First-principles data

With r2SCAN+rVV10, we obtain for Mg2CdBe2Te5 (P21) a mass density of 4.72 g/cm3, a signed distance to the hull of all other phases (positive above) of 32 meV per atom and an atomisation energy per atom of 3.19 eV atom⁻¹.